Computed values

AlAs(110) slab, otherwise clean, reaction H* + H* → H2(g) (recombinative desorption) at two top atoms that face each other across a trough (Al-H and As-H), lateral cell size 1.36 nm² by HSE06-D3(BJ)//r2SCAN+rVV10 (remark: its k-points omit Γ, so the gap may be too wide) -> energy of the slab's lowest unoccupied state relative to the vacuum level after reaction and removal of any gas-phase product -3.79 eV
(0001)-oriented β-Si3N4 capped with Cl and NH at respective areal densities of 6.0 and 6.0 per nm², etch step (*N)SiCl3 + Cl2(g) → *NCl + SiCl4(g) (Cl2 breaking the last Si-N back bond; once the site has reacted with 2 HCl), 1.50 nm² slab model by HSE06-D3(BJ)//r2SCAN+rVV10 (remark: includes the strain of a crowded layer; one edge is a state of the slab's back) -> lowest unoccupied energy level of the slab relative to vacuum after the reaction step and removal of any gaseous product -2.10 eV
hydrogen-terminated germanium (111) with one Ge-H bond per top-layer atom, etch step (*Ge)SiBr3 + HF(g) → *GeH + SiBr3F(g) (HF breaking the last Si-Ge back bond), 1.25 nm² slab model by HSE06-D3(BJ)//r2SCAN+rVV10 (remark: its k-points omit Γ, so the gap may be too wide) -> lowest unoccupied energy level of the slab relative to vacuum after the reaction step and removal of any gaseous product -3.06 eV